a-SiO2 with OH coverage of 4.1 nm⁻², C atom (in a molecule with no bond to the surface; bonded to 2 H and 2 C; one of 2 alike) of intact adsorbed 3-hexyne, coverage 0.69 per nm² by r2SCAN ΔSCF on r2SCAN+rVV10 geometries (remark: not checked against measurements; one small patch, and a learned potential made the glass; the surface is metastable, as it has a lower form) → core-level C 1s binding-energy shift (relative to C bonded to 2 H and 2 C in gaseous hexyne) -0.14 eV, initial-state part of the C 1s shift (relative to C bonded to 2 H and 2 C in gaseous hexyne) 0.68 eV, final-state (screening) part of the C 1s shift (relative to C bonded to 2 H and 2 C in gaseous hexyne) -0.82 eV
alpha-GaN, (H_i + V_Ga) complex, charge 0, spin 1, about Cs symmetry, nucleus: Ga with 4 N at 1.93 to 1.95 Å, 1.93 Å from the atom with the most spin, mean of 2 alike, the lower in isotropic coupling's size of 2 such by HSE06 → ⁶⁹Ga nuclear quadrupole coupling eQV_zz/h 11.1 MHz, η_EFG 0.20, Voronoi atomic spin population ρ -0.006 electrons, PAW-sphere s spin population of the atom -0.006 electrons, site-projected net spin of p character (PAW sphere) -0.011 electrons, d-projected spin magnetization within the atom's PAW sphere 0.009 electrons
w-InN, Al_In, neutral, 1e20 defects/cm³, averaged over directions by HSE06 (partly with r2SCAN force constants) + T-matrix and Boltzmann transport (remark: the same calculation in r2SCAN missed its lab check) → phonon thermal conductivity at room temperature with the defect's mass mismatch but unchanged force constants 78.4 W/(m K), lattice thermal conductivity at room temperature with defect scattering from force-constant changes only 96.0 W/(m K)
single gas-phase pair of neutral Sc and Ir atoms, lowest electronic state found, head-on collision, by centre-of-mass energy by scalar-relativistic MP2 (remark: not checked against measurements) → minimum interatomic separation R_min in a collision at 300 eV 0.846 Å
clean Si(001)-(2×1), reaction Ge (adatom) + Si (top layer) → Ge (top layer) + Si (adatom) (an adatom's exchange into the top layer), 2.36 nm² cell by HSE06-D3(BJ)//r2SCAN+rVV10 (remark: not checked against measurements; a bare dimer is flat rather than buckled in some state; a structure isn't fully relaxed; its electronic state is in doubt; the path was followed in a higher electronic state) → Ea 0.83 eV, reverse barrier 0.35 eV
dissociative electron capture by gaseous ReOF5 to give ReF5⁻ and atomic oxygen by B2GP-PLYP-D3(BJ)//ωB97X-D3(BJ) (remark: not checked against measurements) → reaction threshold energy from thermochemistry at 0 K 2.06 eV
clean Si0.75Ge0.25(001)-(2×1) at the in-plane lattice constant of Si (−1.0% strain), reaction SiH3CH3(g) → SiH2CH3* + H* (dissociative adsorption) at the two atoms of one dimer (bare Ge and bare Ge), 2.36 nm² cell by transition-state theory on rev-vdW-DF2//r2SCAN+rVV10 (remark: r2SCAN+rVV10 missed its lab check on barriers; one random arrangement of the alloy) → log rate (base 10, s⁻¹ per free site) with the gas at 1 Torr as the initial state, at 400 °C -0.3, log rate (base 10, s⁻¹ per free site) with the gas at 1 Torr as the initial state, at 600 °C 0.3, log rate (base 10, s⁻¹ per free site) with the gas at 1 Torr as the initial state, at 800 °C 0.7, log rate (base 10, s⁻¹ per free site) with the gas at 1 Torr as the initial state, at 1000 °C 1.0, log₁₀ of the first-order rate constant for reaction from the adsorbed state, in s⁻¹, at 400 °C 7.1, log₁₀ of the first-order rate constant for reaction from the adsorbed state, in s⁻¹, at 600 °C 8.3
loss of one N atom from adsorbed CH3C(C)N to the Al/Ni-terminated NiAl(110) surface, leaving CH3CC* and N* by optB88-vdW//rev-vdW-DF2 (remark: not checked against measurements) → ΔE of reaction with adsorbates at infinite separation 0.00 eV
corundum (Al2O3), Pd_Al, charge -3, atom: Pd with 3 O at 2.10 Å, part of the defect by r2SCAN → ground-state partial charge on palladium from Bader analysis -0.06 e
single gas-phase pair of neutral Cr and Rh atoms, lowest electronic state found, classical scattering by the repulsive part of the potential, by centre-of-mass energy by scalar-relativistic ωB97M-V (remark: not checked against measurements) → transport cross-section σtr at E = 100 eV 3.66 Å², transport cross-section σtr at E = 300 eV 2.38 Å², transport cross-section σtr at E = 1000 eV 1.36 Å², transport cross-section σtr at E = 3000 eV 0.716 Å²
the aqueous cleavage of the Si-N bond of Si(NH2)3-NHSiH3 (a cluster model of silicon nitride) by water (helped by F⁻), 3 further explicit waters, etchant at 1 mol/L, associative path by ωB97M-V/SMD//B3LYP-D4 (remark: this method missed its lab check; ωB97M-V's Si-N barriers are far below those from measured etch rates) → gas-phase electronic contribution to ΔG‡ at 25 °C 23.4 kJ mol⁻¹, continuum solvation correction ΔΔG_solv to the free-energy barrier at 25 °C 6.2 kJ mol⁻¹, ZPE correction to the activation free energy at 25 °C 0.3 kJ mol⁻¹, thermal enthalpy correction to ΔG‡ (excluding ZPE) at 25 °C -5.5 kJ mol⁻¹, −TΔ‡S (25 °C) 64.5 kJ mol⁻¹
an N vacancy near the interface of Si3N4 on the polar faces of GaN, 5.3 Å into the amorphous Si3N4 from interface 2, the N face, (000-1), of GaN against Si3N4, total charge +2, reaction: H in the N vacancy → the vacancy + H on a nearby anion by r2SCAN (remark: one path at one site in one model; not checked against measurements) → reaction energy ΔEr (EFS − EIS) 0.48 eV